DFT results

r²SCAN+rVV10 gives TiN(111) with 1 ML NH on the next N sites and adsorbed B2H6 (coverage 1.08 per nm², intact) (remark: an idealized termination) a smallest interatomic distance between non-bonded adsorbate H and surface Ti atoms of 3.23 Å and a largest adsorption-induced change in B-H bond length of 0.004 Å.